Computed values

We ran DFT-HSE06 on the (001) facet of orthorhombic Mg1 Ni1 Sc1 [Cmcm] (3.8 Å thick layer) and found that its near-Fermi-level density of states (DOS, window half-width ≈ 0.2 eV) is 0.706 states/eV per atom.

When the (100) facet of tetragonal Ag8 Au1 [I4/mmm] (4.3 Å thick layer) is calculated with DFT-PBEsol (remark: doubtful), the near-Fermi-level density of states (DOS, window half-width ≈ 0.2 eV) is 0.265 states/eV per atom.

We ran DFT-HSE06 on the (100) facet of tetragonal Nb8 Ta1 [I4/mmm] (4.9 Å thick layer) (remark: doubtful) and found that its near-Fermi-level density of states (DOS, window half-width ≈ 0.2 eV) is 0.609 states/eV per atom.

We ran OFR2 on a (0001) film of Co2Se3 (about 10 Å thick) (remark: doubtful: the cells may differ in a second way, such as a distortion that only some of them made, so their differences needn't come from the stated change) and found that its near-Fermi-level density of states (DOS, window half-width ≈ 0.2 eV) is 0.615 states/eV per atom.